DFT results

According to r2SCAN+rVV10, Pb3Bi2Te6 [Cmcm] (remark: without LO-TO splitting) has a highest zone-center phonon frequency of 143 cm-1.
At the r2SCAN+U level, chromous fluoride [P2_1/c] shows a bulk modulus of 66 GPa.
According to r2SCAN, CoRhSi4 [I41/amd] has a phonon-limited resistivity at 300 K along the best direction in r2SCAN of 19.64 μΩ cm, a ratio of the highest to the lowest resistivity by direction in r2SCAN of 1.33, a phonon-limited resistivity at 77 K by Ziman's formula in r2SCAN of 3.31 μΩ cm, a rise of the phonon-limited resistivity with temperature at 300 K in r2SCAN of 0.384 % per K, a Drude lifetime of the electrons at 300 K in r2SCAN of 7.9 fs and a plasma energy in r2SCAN of 5.12 eV.
According to time-dependent r2SCAN, WOsB4 [P-6m2] has a main peak of electron energy loss by TDDFT of 26.7 eV.
According to r2SCAN+rVV10, Ga3N2O2F11 [C2/c] has a shear modulus of 28 GPa and a Young's modulus of 67 GPa.
According to r2SCAN, MgPdF6 [R-3] has a net magnetic moment of 0.00 μB/atom.
According to r2SCAN, Al6WO12 [P1] has a lattice thermal conductivity in its best direction at 300 K by the Boltzmann equation in r2SCAN of 9.91 W/(m K).
According to r2SCAN, SrRhIrP2 [P3_221] has a shear modulus of 57 GPa and a Young's modulus of 151 GPa.
At the HSE06 level, Pt2TiO6 [P2/m] shows a theoretical band gap of 3.06 eV.
At the r2SCAN+U level, bismuth chromite [R3c] shows a bulk modulus of 138 GPa.
At the r2SCAN level, aluminium arsenite [R-3] shows a density of 3.81 g/cm³, an energy above competing phases of -2 meV/atom and a cohesive energy of 5.29 eV/atom.
According to r2SCAN+rVV10, AgAu2NbTe4 [P-42m] has a bulk modulus of 30 GPa.